compound  system  theory  remark  a-axis length [Å]
zinc blende GaN with Mg on 4.17% of the cation sites and Nb on 2.08% of the cation sites  stress-free, one quasi-random Ga45Mg2NbN48 cell  DFT-r2SCAN  not checked against measurements  4.515